DFT results

Compound & Space group & Case & lab value & Method & Remark & Result \\
\hline
Ag$_2$CdSiSe$_3$Te & Cm, monoclinic & Cu substitutional on Cd (Cu$_{\mathrm{Cd}}$), 1 in 4 & - & r²SCAN+SOC & doubtful: it includes the strain energy of another functional's geometry & substitution energy 1.29 eV \\
V$_8$Au & I4/mmm, tetragonal & (110) slab, 18.8 Å film & - & r²SCAN+SOC & - & work function 4.67 eV \\
Zr$_2$Pd$_2$AlSb & I$\bar{4}$2d, tetragonal & (110) slab, 6.6 Å film & - & SevenNet-l3i5 (machine-learned potential) & - & surface energy 1.29 J/m2 \\
In$_2$Ga$_4$P$_5$As & P3m1, trigonal & Si substitutional on Ga (Si$_{\mathrm{Ga}}$) (site 2 of 4), 1 in 16 & - & r2SCAN & - & lattice constant a 3.996 Å; lattice constant c 19.52 Å; mean distance from the doped site to its 4 nearest neighbours 2.349 Å; change in volume per atom 0.135 % \\
hexagonal boron nitride & - & Pb substitutional on B (Pb$_{\mathrm{B}}$), 1 in 24 & undoped BN (hexagonal, P63/mmc): band gap 6.0 eV & LDA & - & calculated widest gap near the Fermi level 3.122 eV; calculated gap between filled and empty levels 0.000 eV \\
Ti$_5$PtZn$_2$ & I4/mmm, tetragonal & - & - & PBEsol & - & lowest optical phonon at the zone centre (negative if imaginary) 63.05 cm⁻¹ \\
HfRh$_3$Ge$_2$ & P6$_3$/mmc, hexagonal & Ta substitutional on Hf (Ta$_{\mathrm{Hf}}$), 1 in 6 & - & r2SCAN & - & substitution energy 1.62 eV \\
Ag$_2$CuTiS$_4$ & I$\bar{4}$2m, tetragonal & neutral Ti vacancy (V$_{\mathrm{Ti}}$), 40-atom cell & - & r2SCAN & doubtful: the average over energy may be far from the value at the Fermi level itself, and can even change the other way & density of states within about 0.4 eV of the Fermi level 0.586 states/eV per atom \\
BaGa3Al & I4mm & (100) surface, 6.8 Å film & - & HSE06 & - & calculated band gap 0.00 eV \\
La$_5$Ir$_2$Sn & Fmmm, orthorhombic & - & - & HISS & - & density of states within about 0.4 eV of the Fermi level 0.765 states/eV per atom \\
Cs2OsCl6 & Fm-3m & neutral Os vacancy, 36-atom cell & - & vdW-DF2 & - & density of states within about 0.4 eV of the Fermi level 0.727 states/eV per atom; spin polarisation near the Fermi level -14.34 %; net spin moment of the cell 7.562 μB; largest spin moment on one atom 1.788 μB \\
AgCu$_2$Cl$_4$ & P$\bar{4}$2m, tetragonal & - & - & PBEsol+DMFT & - & largest lasting moment of a d shell in the paramagnet 0.005 μB; largest instantaneous moment of a d shell 0.151 μB \\